Simulation summary

NaMn2SbS (I41md)
functional: r²SCAN+rVV10
formation energy: -0.70 eV/atom

VReB (Cmcm)
functional: PBE
formation energy: -0.55 eV/atom

lithium orthogermanate (Pc)
functional: HSE06
calculated least direct gap: 5.97 eV

K2Fe3F8 (R-3)
functional: r²SCAN+U+rVV10
density: 3.22 g/cm³
energy above competing phases: 69 meV/atom